First-principles data

CaAl2B2O7 in R32 / DFT-HSE06 / calculated widest gap near the Fermi level: 6.506 eV / calculated gap between filled and empty levels: 6.506 eV